Simulation summary

Crystal & Case & Functional & Remark & Result \\
\hline
gas-phase oxidative addition MoCp2 + SiH2Cl2 → Mo(SiH2Cl)Cp2Cl & - & ωB97M-V//ωB97X-D3(BJ) & this method missed its lab check on activation energies & activation enthalpy at 298 K (from separated reactants, triplet path) -2.1 kJ/mol \\
hydrogenated amorphous silicon carbonitride (SiCN:H) with 21% H (modelled as Si46N32C26H28) & one CO molecule & PBE0-D3(BJ) on r²SCAN+rVV10 geometries & not checked against measurements; the glass is a bond-switching model; for the intact gas, which may also react with the glass; may be too low, as a cell with no path isn't counted; in some cells the gas reacts beyond the saddle & barrier to permeation (highest point of the easiest path through the glass, relative to the free gas, median over 3 cells) 1.25 eV \\